Simulation summary

We ran LDA on the ordered Hg0.2Zn0.8S0.2Te0.8(11-20) surface in No. 160 (8.5 Å thick film) (remark: doubtful: it includes the strain energy of another functional's geometry) and found that its γ_surf is 0.33 J m⁻².
We ran Stillinger-Weber (force field) on the Hg2ZnTe3(010) surface in No. 9 (13.5 Å thick film) and found that its γ_surf is 0.55 J m⁻².